Task: estimate the G0W0@r2SCAN result for MAX-phase Ti2GeC (start: r²SCAN).
Answer: G0W0 quasiparticle weight at the Fermi level (r2SCAN starting point) 0.69, quasiparticle band narrowing at the Fermi energy (G₀W₀ on top of r²SCAN) -1 % and occupied band width W_occ (G0W0 starting from r²SCAN) 6.47 eV